crystal; symmetry; system; functional; remark; result; measured
TlAlPt4P3I3; P3m1; ε = -4.5% along [0001], all other strain components zero; DFT-PBE; -; density of electronic states g(E) within roughly 0.4 eV on either side of the Fermi level 0.408 states/eV per atom; -
NiLi2H4; I4/mmm; -; DFT-PBEsol; doubtful; "average high-frequency dielectric constant 6.260; zero-frequency electronic refractive index (directional average) 2.502"; -
SrBaF4; R-3m; -; optB88-vdW; -; average electron effective mass 0.48 mₑ; -
Ca2K2AsSb; P4mm; -; DFT-PBEsol; -; cell volume per atom 35.2 A^3/atom; -
Ba2CaTi3O9; P4/mmm; +1.5% biaxial strain in the (001) plane; DFT-PBE; -; cell volume per atom 12.9 A^3/atom; -
WGeSi; Cm; -1.5% [010] uniaxial strain; SevenNet-l3i5 (machine-learned potential); -; cell volume per atom 14.5 A^3/atom; -
Cu2O; Pn-3m; -; SevenNet-0+D3(BJ) (machine-learned potential); without LO-TO splitting; highest optical phonon frequency at Γ 615 cm⁻¹; highest zone-centre phonon = 79 meV, or 637 cm⁻¹ (Γ4- (Γ15-) mode)
PbCsBr2I; P4/mmm; atomic ordering with Pmmm symmetry; DFT-PBEsol; -; "unit-cell parameter c 5.867 Å; mass density 4.827 g/cc; average nearest-neighbor distance 3.216 Å"; -
Fe3Co4Pd5; Pmmm; -; MACE-MPA-0 (machine-learned potential); -; E_form 0.00 eV per atom; -
TiS2; Fm-3m; -; PW91; doubtful; density of electronic states g(E) within roughly 0.2 eV on either side of the Fermi level 0.954 states/eV per atom; -
CdHgSeTe; Pmm2; +5.4% shear strain between [001] and [010]; DFT-PBEsol; -; "ΔE vs. the undeformed cell 5.540 meV/atom; shearing stress (τ) 1.056 GPa"; -
CoCuMo2; P3m1; -; DFT-r2SCAN; -; magnetization M 0.35 μB per atom; -
MgBr2; -; sheet; DFT (LDA); -; lowest zone-centre optic mode frequency (negative when imaginary) 96.21 cm⁻¹; -
wurtzite InN; P63mc; -1.5% biaxial strain in the (10-10) plane; DFT-r2SCAN; -; "ΔE vs. the undeformed cell 5.277 meV/atom; average in-plane stress (tensile positive) -3.448 GPa"; -
OsRh3B8; Amm2; -1.6% biaxial strain in the (001) plane; DFT (LDA); -; "longest Os–X distance (X = first-shell neighbor) 2.233 Å; (001) out-of-plane strain 0.807 %"; -
MgPbSSe; R3m; -; GW (G₀W₀@PBE); -; calculated minimum direct band gap 2.878 eV; -